Calculated properties

Ca8MnGe (space group #129)
functional: DFT-r2SCAN
magnetic moment: 0.00 μB/atom